Computed values

Q: What does HSE06 on r2SCAN geometries give for an In atom (bonded to 6 O; 2.58 Å from the defect) at interstitial H (charge +1; as a hydroxyl; nearest metals Zn at 2.3 Å, In at 2.6 Å, Ga at 2.6 Å, Zn at 2.7 Å and In at 3.0 Å) in InGaZnO4 quenched into the amorphous state at 270 K ps⁻¹ (remark: such values missed their lab check, which had only other elements; a learned potential made the glass; the sign means little, as η is near 1)?
A: The ¹¹⁵In NMR quadrupolar coupling parameter C_Q is -209 MHz.